Re_Zn in zincite (zinc oxide) (spin magnetic moments of 2 and 3 μB in charge states +3 and +2, respectively) was studied in r2SCAN meta-GGA (remark: such barriers missed their lab check, and real ones can be far lower), where its classical hole trapping barrier from configuration-coordinate potential energy curves, defect charge +2 before capture equals 0.00 eV.
Within rev-vdW-DF2 with HSE06 band edges, Pb_Al in α-aluminum fluoride (each chemical potential set to the energy per atom of the pure element) (remark: not converged with the cell's size; not checked against measurements) is found to have a formation energy (EF = Eg/2) of 8.07 eV and a favoured charge state with the Fermi energy at the middle of the band gap of -1 e.
Within r2SCAN meta-GGA, an O atom (bonded to 4 Ga; to 3 Ga without the defect; 3.89 Å from the defect) at interstitial H (charge +1; as a hydroxyl; nearest metals Ga at 2.4 Å, Ga at 2.5 Å, Ga at 2.9 Å, In at 3.0 Å and Ga at 3.1 Å) in non-crystalline In-Ga oxide of metal composition In:Ga = 1:5 (remark: not checked against measurements; a learned potential made the glass; includes a lasting rearrangement of the glass; without the cell's charged background, about 0.2 eV higher per unit of positive charge; with the core hole its sign may differ) is found to have an O 1s binding energy shift in the initial-state approximation, relative to the O mean in the pristine film of 0.64 eV and an initial-state ΔBE(O 1s) vs. the same atom without the defect of 0.20 eV.
Interstitial platinum diffusion in alpha-quartz germanium dioxide [P3121] (path: the lowest for long-range travel along one line, charge 0) was studied in HSE06 hybrid DFT (remark: a rival form or path lies close; not checked against measurements), where its pressure derivative of the migration barrier, dE_m/dP equals 0.7 Å³, its rate of change of the diffusion barrier with equibiaxial tensile strain in the (001) plane equals -31 meV/%, its minimum strain derivative of the migration barrier over orientations, uniaxial stress along [100] (tensile strain positive) equals -20 meV/% and its max. dE_m/dε over orientations (uniaxial stress ∥ [100], tensile ε > 0) equals 4 meV/%.
Within DFT (PBEsol), Ge randomly substituted for Ir in iridium [Fm-3m] (defect-to-lattice-site ratio 12.0:100) is found to have a typical Ge–Ge NN distance of 2.95 angstrom, a typical distance d(Ge–Ir) to the closest Ir atom of 2.59 angstrom and a typical Ir–Ir NN distance of 2.68 angstrom.
Within binary-encounter-Bethe (BEB) theory on G0W0 levels//ωB97X-D3(BJ), gaseous Cu(PH3) (name: (phosphine)copper) (remark: not checked against measurements) is found to have a total electron ionization cross section at 50 eV of 9.61 Å², a total electron ionization cross section at 70 eV of 9.87 Å², a total electron ionization cross section at 100 eV of 9.59 Å², a total electron ionization cross section at 200 eV of 8.01 Å², a total electron ionization cross section at 500 eV of 5.20 Å² and a total electron ionization cross section at 1000 eV of 3.34 Å².
the surface reaction CH3N(CH2)CH3* → CH3N(CH2)CH2* + H* over θ-CuAl2(101) (Al/Cu termination) was studied in harmonic transition-state theory on RPBE//rev-vdW-DF2, where its log10(k1/s⁻¹), forward step, T = 200 °C equals 5.2, its log10(k1/s⁻¹), forward step, T = 300 °C equals 6.8, its log10(k1/s⁻¹), forward step, T = 400 °C equals 7.9 and its log10 of the backward rate constant in site⁻¹ s⁻¹ at 300 °C and unit coverages equals 10.5.
the surface reaction HCOOH(ads) → CHOH(ads) + O(ads) on Cp-covered Rh(111) (1.3 Cp nm⁻²) (surface cell area 1.57 nm²) was studied in harmonic transition-state theory on RPBE//rev-vdW-DF2, where its log10(k1/s⁻¹), forward step, T = 200 °C equals -1.0, its log10(k1/s⁻¹), forward step, T = 300 °C equals 1.2, its log10(k1/s⁻¹), forward step, T = 400 °C equals 2.8 and its log10 of the backward rate constant in site⁻¹ s⁻¹ at 300 °C and unit coverages equals 5.9.
HCOOH(ads) → COOH(ads) + H(ads) on Ru(0001) with 2.9 nm⁻² of preadsorbed trimethylenemethane (1.02 nm² cell, tmm: trimethylenemethane) was studied in harmonic transition-state theory on rev-vdW-DF2 (remark: this method missed its lab check on clean surfaces' barriers; the barrier may be far too high, as the top wasn't joined to the reactant; any barrier to entering the layer is left out; no saddle, as the path falls straight to the products), where its log10 of the reactive sticking coefficient at 300 °C, neglecting site blocking by the layer equals -4.3.
The reaction H* + H* → H2(g) (recombinative desorption) at two bonded surface atoms (C-H and C-H) on H-covered C(110) diamond (1.07 nm² surface cell) was studied in rev-vdW-DF2//r2SCAN+rVV10 (remark: not checked against measurements), where its reaction energy ΔEr to the isolated products equals 3.26 eV, its reaction energy with products still adsorbed equals 3.19 eV and its desorption energy of the gaseous product equals 0.07 eV.
Within binary-encounter-Bethe (BEB) theory on G0W0 levels//ωB97X-D3(BJ), gaseous Fe(OH)2 (name: dihydroxoiron) (remark: not checked against measurements) is found to have a kiz (Maxwellian, Te = 2 eV) of 1.7e-16 m³/s, a kiz (Maxwellian, Te = 3 eV) of 1.4e-15 m³/s, a kiz (Maxwellian, Te = 5 eV) of 9.6e-15 m³/s and a kiz (Maxwellian, Te = 10 eV) of 5e-14 m³/s.
Within r2SCAN meta-GGA, an O atom (bonded to 2 In, 1 Ga and 1 Zn; 2.53 Å from the defect) at an O vacancy holding one H (charge +1; as H on metal; the missing O was bonded to 3 In and 1 Ga; nearest metals Ga at 1.9 Å, In at 2.2 Å, In at 2.3 Å, In at 2.7 Å and Zn at 3.0 Å) in a-InGaZnO (In:Ga:Zn = 3:1:2) (remark: such values missed their lab check; a learned potential made the glass) is found to have a ¹⁷O quadrupolar coupling constant C_Q of 4.27 MHz and an electric-field-gradient (EFG) asymmetry η of 0.79.
Si–N bond cleavage by aqueous HF2⁻ in the silicon nitride cluster model Si(OH)3-NH2 (plus 6 explicit H2O, etchant conc. 1 M, proceeding associatively) was studied in ωB97M-V/SMD//B3LYP-D4 (remark: this method missed its lab check; ωB97M-V's Si-N barriers are far below those from measured etch rates), where its gas-phase electronic contribution to the activation free energy at 25 °C equals 14.0 kJ/mol, its continuum solvation correction ΔΔG_solv to the free-energy barrier at 25 °C equals -59.7 kJ/mol, its contribution of the zero-point energy change to the free energy of activation at 25 °C equals 17.1 kJ/mol, its ΔH‡_thermal (25 °C, excl. ZPE) equals -1.0 kJ/mol and its -TΔS term in the Gibbs free energy barrier at 25 °C equals 53.5 kJ/mol.
Within r2SCAN+rVV10, Li-Si codoped zincblende GaN with 2.08% and 4.17% of the cations replaced, respectively (0 GPa, Ga45Si2LiN48 quasirandom supercell, single configuration) is found to have an effective CN of Ga of 4.0, a mean bond distance of Ga to its bonded neighbours of 1.941 angstrom, an effective CN of Li of 4.0, a mean bond distance of Li to its bonded neighbours of 2.009 angstrom, an effective CN of Si of 4.0 and a mean bond distance of Si to its bonded neighbours of 1.778 angstrom.
the metathesis reaction SiH2ClCH3 + BH3 → SiH3Cl + BH2CH3 in the gas phase was studied in transition-state theory with Eckart tunneling on PBE0-D3(BJ)//ωB97X-D3(BJ) (remark: not checked against measurements), where its log10 k at 100 °C (high-pressure limit, k in cm³ molecule⁻¹ s⁻¹) equals -19.0, its log10 k at 200 °C (high-pressure limit, k in cm³ molecule⁻¹ s⁻¹) equals -17.9, its log10 k at 300 °C (high-pressure limit, k in cm³ molecule⁻¹ s⁻¹) equals -17.2 and its log10 k at 400 °C (high-pressure limit, k in cm³ molecule⁻¹ s⁻¹) equals -16.7.
the dissociation of adsorbed Zn(C2H5)(acac) into adsorbed Zn(acac) and adsorbed C2H5 on Co(0001) (acac: acetylacetonate) was studied in harmonic transition-state theory on RPBE//rev-vdW-DF2, where its log10 of the backward rate constant in site⁻¹ s⁻¹ at 300 °C and unit coverages equals 4.4 and its log10 of the reactive sticking coefficient at 300 °C equals -12.2.
C_i near the SiO2/4H-SiC(11-20) interface (in SiO2 (amorphous), d = 2.5 Å from interface 2, bonded neighbours 2 O + 1 Si and 2 O + 1 Si in charge states +2 and -2, respectively) was studied in TASK (remark: one site in one model; includes a wider rearrangement of the stack; its rebonding leaves an atom further out short of a bond; the defect moves or rebonds away from this site; the same calculation in HSE06 missed its lab check), where its effective Hubbard correlation energy U of the defect at charge 0 equals 1.96 eV.
Zr on Y's site next to interstitial H in cubic Y2O3 [Ia-3] (charge 0, C1 symmetry, local vibrational mode: the highest of 3) was studied in HSE06 at r2SCAN's lattice, where its harm. freq. equals 1167 cm-1.
Within B3LYP-D4/C-PCM, the first intermediate in the aqueous cleavage of the Si-N bond of SiF2-NH in the ring SiF2NH(SiH2NH)3 (a cluster model of silicon nitride) by water (3 further explicit waters, in pure water, associative path; at this point: adduct) is found to have a length of the Si–N bond to the leaving group of 1.722 angstrom, a new Si–O bond length of 1.901 angstrom and an angle between the newly formed bond and the leaving-group bond of 89 deg.
the gas-phase insertion MoHCp(CO)3 + SiF2 → Mo(SiHF2)Cp(CO)3 was studied in transition-state theory with Eckart tunneling on ωB97M-V//ωB97X-D3(BJ) (remark: this method missed its lab check on rates; part of the path wasn't followed, so the barrier may be higher; may be far slower at low pressure), where its log10 of the per-collision reaction probability at 100 °C in the high-pressure limit equals -20.1, its log10 of the per-collision reaction probability at 200 °C in the high-pressure limit equals -17.0, its log10 of the per-collision reaction probability at 300 °C in the high-pressure limit equals -14.9 and its log10 of the per-collision reaction probability at 400 °C in the high-pressure limit equals -13.4.
Within RPBE on rescaled r2SCAN geometries, Cl bound to the Ti vacancy in titanium aluminide [P4/mmm] (4 Ti and 4 Al neighbouring Cl, after migration of one Al from its own sublattice to that of Ti, energy to create the vacancy included, Cl supplied by HCl liberating H2, Ti removed to a pure Ti reservoir) (remark: not checked against measurements; run without spin, though r2SCAN would give the crystal moments) is found to have an E_sol (no ZPE) of 2.59 eV and a solution energy E_sol with r²SCAN ZPE of 2.58 eV.
Within r2SCAN on HSE06 geometries, Hg_Hf in monoclinic hafnium oxide [P21/c] (charge -1, spin 1/2, about C1 symmetry, nucleus: Hf with 7 O at 2.01 to 2.32 Å, 4.65 Å from the atom with the most spin) (remark: the isotropic part lacks core polarization) is found to have an isotropic hyperfine coupling constant of ¹⁷⁷Hf of 12.3 MHz and a dipolar ¹⁷⁷Hf hyperfine coupling constant T (A∥ = a_iso + 2T) of 2.31 MHz.
Be on Ga's site next to a vacancy of Ga in zinc-blende GaAs [F-43m] (net spin 0 μB at charge 0 and 1 μB at charge -1, in a metastable form at charge -1) was studied in HISS (remark: the same atoms are lower as another defect; the spin is unsure; may be a broken-symmetry spin state; such values missed their lab check), where its PL FWHM (0 K, electron capture, initial charge 0) equals 0.16 eV and its luminescence band width at 0 K for capture of a hole by the defect with charge -1 equals 0.12 eV.
Within RPBE, O on S's site next to O on S's site in 2H-MoS2 [P63/mmc] (2H polytype, at the measured lattice, charge 0, D3h symmetry, local vibrational mode: the highest of 4, shared by the defect's O and O) is found to have a harm. freq. of 629 cm-1.
A C atom (in C12H30N4W; bonded to 3 H and C; one of 6 alike) of reacted W(NtBu)2(NMe2)2 (split into C10H24N3W (on N and Ta) and C2H6N (on Ta)) on clean, distorted cubic TaN(100) surface (areal coverage of 0.65 per square nanometer) was studied in r2SCAN ΔSCF on r2SCAN+rVV10 geometries (remark: not checked against measurements; the thin slab distorts; the surface is metastable, as it has a lower form; the slab is probably too thin, so it may be 0.4 eV off; other products may be lower), where its initial-state part of the C 1s shift (relative to C bonded to 3 H and C in gaseous W(NtBu)2(NMe2)2, after adding the adsorbate-free surface's work function) equals 0.64 eV.
Within PBE0-D3(BJ)//ωB97X-D3(BJ), the insertion reaction MoF5 + SiF2 → Mo(SiF3)F4 in the gas phase (remark: the same calculation in ωB97M-V missed its lab check on transition metals' reaction enthalpies) is found to have a H(products) − H(reactants) at 298 K of -198.1 kJ/mol.
Si-Si bond oxidation by H2O2 in water (silicon cluster model SiH(SiH3)2-SiH3) (1 extra explicit H2O, 1 M etchant, multistep oxidation) was studied in ωB97M-V/SMD//B3LYP-D4 (remark: this method missed its lab check), where its electronic energy of the pre-reaction complex with respect to the separated reactants equals -18.8 kJ/mol, its electronic energy of transition state 1 (silicon–oxygen bond formation) referenced to the infinitely separated reactants equals 82.5 kJ/mol, its electronic energy of the intermediate relative to separated reactants, bond intact equals 79.4 kJ/mol, its electronic energy of the second transition state relative to the separated reactants (Si-O forms, Si-Si breaks and O-O breaks) equals 84.4 kJ/mol and its electronic energy of the post-reaction complex with respect to the separated reactants equals -503.5 kJ/mol.
An O atom (bonded to 4 In; 2.90 Å from the defect) at an O vacancy holding one H (charge +1; as H on metal; the missing O was bonded to 3 In; nearest metals In at 2.0 Å, In at 2.3 Å, In at 3.4 Å, In at 3.6 Å and In at 3.8 Å) in non-crystalline In-Zn oxide of metal composition In:Zn = 2:1 was studied in r2SCAN meta-GGA (remark: such values missed their lab check; a learned potential made the glass), where its ¹⁷O quadrupolar coupling constant C_Q equals 2.95 MHz and its electric-field-gradient (EFG) asymmetry η equals 0.68.
The N_O-N_O associate in ordered Hf0.5Zr0.5O2 [Pc] (atomically ordered alloy, global-minimum geometry for each charge state q) was studied in r2SCAN meta-GGA (remark: not checked against measurements), where its charge-state +1 relaxation volume, Fermi level pinned to the valence band edge equals 5.8 Å³ and its defect relaxation volume in charge state +1 at EF = E_CBM equals 7.9 Å³.
AlP (F-43m) with C on 3.12% of the Al sites (7.6×10²⁰ cm⁻³) (periodic array of neutral dopants, at the undoped r2SCAN lattice, no spin-orbit coupling) was studied in r2SCAN meta-GGA (remark: not checked against measurements), where its net magnetisation per impurity atom equals 0.79 μB, its C local moment equals 0.11 μB and its magnetic moment on the atoms neighboring C equals 0.14 μB.
a Ga dangling-bond centre with two As and one O neighbours near the interface of Al2O3 and cation-terminated In0.5Ga0.5As(001) (0.5 Å into the In0.5Ga0.5As from interface 1, the upper cation-terminated (001) face of In0.5Ga0.5As against Al2O3, total charge 0, reaction: Ga-H + HCl → Ga-Cl + H2) was studied in HSE06 hybrid DFT (remark: one path at one site in one model; an end point may not be fully relaxed; not checked against measurements), where its ΔE_rxn (separated reactants → separated products) equals -0.82 eV.
a free-standing (100) film of 6 cation layers cut from β (C2/m) Ga2O3 (indexed on a 12.2 × 3.0 × 5.8 Å cell, 2×1 cell, with 5 H2O taken up on each face per 35 Å² cell) was studied in PBEsol on r2SCAN+rVV10 geometries (remark: the same calculation in r2SCAN+rVV10 missed its lab check), where its surface energy (mean of both faces, relative to the crystal and free H2O at 0 K) equals -1.1 J/m2 and its [E(slab + n H2O) − E(bare slab) − n E(H2O)]/n equals -0.739 eV.